Computed values

Compound; Case; Method; Remark; ⁶⁷Zn isotropic hyperfine parameter A_iso [MHz]; Smallest-magnitude principal component of the zinc-67 hyperfine interaction [MHz]; Intermediate-magnitude principal value of the ⁶⁷Zn hyperfine tensor [MHz]; ⁶⁷Zn hyperfine tensor eigenvalue of greatest magnitude [MHz]
low-density amorphous structure of InGaZnO₄ at 5.24 grams per cubic centimetre; "Zn atom (neighbours O at 1.86, 1.91, 2.02 and 2.24 Å; nearest metal Zn at 2.73 Å; 2.26 Å from the defect) at an O vacancy (charge +1; the missing O was bonded to 2 In and 2 Zn; nearest metals In at 1.8 Å, In at 2.1 Å, Zn at 2.2 Å, Zn at 2.3 Å and Ga at 3.4 Å)"; HSE06 on r2SCAN geometries; "not checked against measurements; a learned potential made the glass; the isotropic part lacks core polarization; this form is never the stable one in HSE06"; -5.9; -3.6; -5.6; -8.4